First-principles data

formula, space group, case, functional, remark, result
the product complex of the gas-phase protolysis NbCp(CO)4 + CH3OH → Nb(CH3O)(CO)4 + CpH, -, singlet, PW6B95-D3(BJ)//ωB97X-D3(BJ), not checked against measurements, 298 K enthalpy referenced to the isolated reactants 102.4 kJ mol⁻¹
monoclinic ZrO2, P21/c, "Cl on O's site next to N on O's site, charge -1, spin 1/2, on the O site with 4 Zr at a mean 2.21 Å and the O site with 3 Zr at a mean 2.09 Å, about C1 symmetry, nucleus: O with 4 Zr at 2.15 to 2.28 Å, 3.75 Å from the atom with the most spin", r2SCAN on HSE06 geometries, "the sign means little, as η is near 1", C_Q(¹⁷O) -0.39 MHz